Crystal; Symmetry; Method; Crystal density [g/cc]; E_compound − E_competing phases [meV/atom]; Cohesive energy Ec [eV/atom]
LiAl2NbN4; Pmn21; r2SCAN; 3.80; 82; 5.60